Simulation summary

DFT-r2SCAN predicts that SrLaAuSTe2(010) surface (space group Cmcm) (7.2 Å slab) has an ionization energy of 4.22 eV.